DFT results

When the reaction [CH3O3S]* + MoO2Cl2 → Cl* + [CH3O3S]MoO2Cl at a full inhibitor layer of methanesulfonic acid (bound by MeSO3H + OH* → CH3SO3* + H2O; 3.4 per nm²) on amorphous SiO$_2$ surface bearing 4.1 OH groups per nm² (cell footprint 1.45 nm², gas pressure set to 10 Pa) is calculated with transition-state theory on r2SCAN+rVV10 (remark: not checked against measurements; an unconfirmed saddle; one patch of a glass that a learned potential made; the slab has a lower form; with estimated vibrations), the log10(net TOF / s⁻¹) at 250 °C, without competing reactions is -10.3, the log10(net TOF / s⁻¹) at 400 °C, without competing reactions is -8.1 and the log10(net TOF / s⁻¹) at 550 °C, without competing reactions is -6.6.